Compound & System & Method & Remark & Median of E$_{TS}$ − E$_{min}$ for diffusion over 5 cells (TS: highest point of the easiest path through the glass, min: lowest-energy site) [eV] & Diffusion activation barrier E$_D$ with zero-point vibrational energy (deepest well to the highest point on the easiest path through the amorphous matrix, median for 5 cells) [eV] \\
\hline
glassy HfAl$_2$O$_5$ & one Ar atom & r²SCAN+rVV10 & not checked against measurements; a learned potential made the glass; in some cells counted from a lower form of the glass, or the top is approximate, as no saddle converged, or one of the path's saddles is unconfirmed, so the barrier may be too low, or a lower path may be missing & 3.79 & 3.79 \\